First-principles data

GGA-PBEsol predicts that In5GaAs2PSb3 (space group Pm) has an E_mix (ref. In5GaAs3Sb3 and In5GaP3Sb3, both Pm) of -1.316 meV/atom.

PBE+D4 predicts that In5GaAsP2Sb3 (space group Pm) (remark: doubtful: it includes the strain energy of another functional's geometry) has an E_mix (ref. In5GaAs3Sb3 and In5GaP3Sb3, both Pm) of 4.104 meV/atom.